First-principles data

Formula, System, Functional, Adsorption energy of H on an anion [eV]
α-MoMnO4(001), on: anion, r²SCAN+U, 0.05